Calculated properties

- InGaZnO₄ with an amorphous structure, O atom (bonded to 1 In, 1 Ga and 1 Zn at 1.92 to 2.10 Å), quenched, defect-free, sample ID 8: r²SCAN (remark: such values missed their lab check; a learned potential made the glass) nuclear quadrupole coupling constant C_Q of ¹⁷O 3.99 MHz, asymmetry parameter of the nuclear quadrupole interaction 0.12